Simulation summary

With DFT-r2SCAN, we obtain for Fe hopping between interstitial positions in dimolybdenum carbide (space group No. 60) (cell edges ordered a < c < b) a Bader charge on Fe at the saddle point of 0.07 e, a magnetic moment of Fe at the transition state of 0 μ_B, a transition-state relaxation volume of 13.5 Å^3, a minimum Fe-C distance at the transition state of 1.97 Å and a minimum Fe-Mo distance at the transition state of 2.18 Å.

With DFT-r2SCAN, we obtain for iron on a boron site at a coherent twin boundary (CTB) on (111) in boron arsenide (space group No. 216) (rotational twin, defect charge q = 0) an iron Bader net charge at the nearest site to the fault plane of 0.35 e, a nearest-neighbour distance of Fe at the site closest to the fault plane of 2.215 Å, an iron Bader net charge away from the fault (bulk-like site) of 0.35 e, a nearest-neighbor distance of Fe far from the fault of 2.21 Å and a V_rel (far from the fault) of 10.0 Å^3.